CoRh2SeS3 (space group No. 166) by SevenNet-0 (machine-learned potential) -> E_form -0.42 eV per atom
Pt2AuZn7 (space group P3m1) by vdW-DF3-opt1 (remark: doubtful: it includes the strain energy of another functional's geometry) -> E_form -0.25 eV per atom
ordered LaAu2ZnAl0.5Ga0.5 (space group No. 21) by SOGGA -> E_form -0.60 eV per atom
Zr3Ti3CoSeS (space group No. 174) by MACE-MPA-0 (machine-learned potential) -> E_form -0.77 eV per atom
Nb2WTiC4 (space group No. 160) by DFT (PBEsol) -> E_form -0.55 eV per atom
Ti8In (space group No. 139) by PET-MAD-S 1.6 (machine-learned potential) -> E_form -0.07 eV per atom
SrPdSi3 (space group No. 107) by HSE06 hybrid DFT (remark: doubtful: it includes the strain energy of another functional's geometry) -> E_form -0.55 eV per atom
AgIn2SbTe2 (space group No. 36) by TM (remark: doubtful: it includes the strain energy of another functional's geometry) -> E_form -0.05 eV per atom
NbSiSe (space group No. 129) by PET-OMAD-S (machine-learned potential) (remark: doubtful: it includes the strain energy of another functional's geometry) -> E_form -0.78 eV per atom
ordered Hf0.75Zr1.25Au2In (space group No. 38) by r2SCAN meta-GGA -> E_form -0.58 eV per atom
Cr2Co2Ni3Pt (space group No. 69) by DFT (PBEsol) (remark: doubtful) -> E_form -0.01 eV per atom
In5Sn6 (space group No. 12) by HSE06 hybrid DFT (remark: doubtful: it includes the strain energy of another functional's geometry) -> E_form 0.11 eV per atom
In3Te (space group No. 123) by DFT (PBEsol) -> E_form -0.08 eV per atom
ordered Sr0.5Ca2.5IrO6 (space group No. 1) by DFT (PBEsol) (remark: doubtful) -> E_form -2.19 eV per atom
RbKNaCuF6 (space group F-43m) by r2SCAN meta-GGA -> E_form -2.61 eV per atom
Ni2Pd2Cu (space group No. 63) by HSE06 hybrid DFT (remark: doubtful: the cell isn't fully relaxed) -> E_form -0.20 eV per atom
Zr4PdAg (space group No. 123) by r²SCAN+SOC (remark: doubtful: it includes the strain energy of another functional's geometry) -> E_form -0.31 eV per atom
Ru2AgCu3 (space group Amm2) by r2SCAN meta-GGA -> E_form 0.46 eV per atom
Ba3LaO4 (space group I4/mmm) by DFT (PBEsol) -> E_form -2.67 eV per atom
K2CdSnS4 (space group No. 82) by HSE06 hybrid DFT -> E_form -0.96 eV per atom
Sc2SnO2 (space group No. 139) by r2SCAN meta-GGA -> E_form -2.69 eV per atom
Au2SnSb (space group No. 160) by MACE-MPA-0 (machine-learned potential) -> E_form -0.08 eV per atom
Zn6Se5Te (space group No. 157) by r2SCAN meta-GGA -> E_form -0.79 eV per atom
Fe7Ni2 (space group P-3m1) by r2SCAN meta-GGA -> E_form -0.04 eV per atom